DFT results

crystal  symmetry  theory  L*  a*  CIELAB yellow-blue coordinate b*  CIE 1976 a,b chroma
tetragonal La2ZnSnBi3  P-4m2  r2SCAN+rVV10  74  -3  -4  4